formula  symmetry  case  functional  remark  result
CaCu5-type LaCo<sub>5</sub>  -  -  r2SCAN  -  formation energy 0.0 eV/atom
SbAsTeSe2  R3m  holes  r2SCAN + SOC  The undoped crystal's own electrons and holes change the coefficient by 10 μV/K or more up to 10¹⁹ per cm³ at 600 K and up to 10²⁰ at 900 K, and the second set's often at heavier doping and lower temperature too. Those values hang on the gap, and on giving electrons and holes the same relaxation time. r2SCAN usually makes a gap too narrow. HSE06 gives these bands a gap of 0.32 eV  maximum power factor per unit relaxation time (PF/τ) at 900 K 87 ×10¹⁰ W/(m K² s)